First-principles data

Formula  Case  Theory  Remark  pre-reactive complex energy relative to the separated reactants (free molecule and empty glass) [eV]
GeSe in the amorphous state  reaction Ge-Se + CH3OH → Ge-OCH3 + H-Se of one molecule with one Ge-Se bond, at one 2.41 Å bond picked for a low transition state and for a low product, with the attacked Ge bonded to 1 Se and 3 Ge, and the leaving Se to 2 Ge at an angle of 113° to the bond  PBE0-D3(BJ) on r²SCAN+rVV10 geometries  not checked against measurements; a learned potential made the glass  -0.79
amorphous Si52N56H16 (a model of Si-rich SiN:H at 13 at.% H concentration)  reaction Si-Si + HCl → Si-Cl + H-Si of one molecule with one Si-Si bond, scission of a representative 2.44 Å Si–Si bond, attacked end attached to 3 N and 1 Si, leaving end to 3 N and 1 Si at 90°, 114° and 119° relative to the scissile bond  rev-vdW-DF2 on r²SCAN+rVV10 geometries  not checked against measurements; the glass is a bond-switching model  3.60
amorphous In2O3  reaction In-O + NH3 → In-NH2 + H-O of one molecule with one In-O bond, at one 2.24 Å bond picked as typical, with the attacked In bonded to 6 O, and the leaving O to 4 In at angles of 99°, 100° and 103° to the bond  r²SCAN+rVV10  not checked against measurements; a learned potential made the glass; other bonds change too; the search is unsure in glasses with a metal; includes a lasting rearrangement of the glass  1.90
Si2N2O in the amorphous state  reaction Si-N + CH3OH → Si-OCH3 + H-N of one molecule with one Si-N bond, attack at the Si of one SiN4 unit, 1.72 Å bond taken as typical, leaving N shared by 3 Si at 118° and 128° to this bond  PBE0-D3(BJ) on r²SCAN+rVV10 geometries  not checked against measurements; a learned potential made the glass  2.48
La2Si2O7 in the amorphous state  reaction Si-O + H2 → Si-H + H-O of one molecule with one Si-O bond, one 1.64 Å bond screened for low product energy, nearest neighbours 4 O for the attacked Si and 1 Si plus 2 La for the leaving O, whose remaining bonds lie 96° and 108° from this one  r²SCAN on r²SCAN+rVV10 geometries  not checked against measurements; a learned potential made the glass; other bonds change too; the search is unsure in glasses with a metal  0.31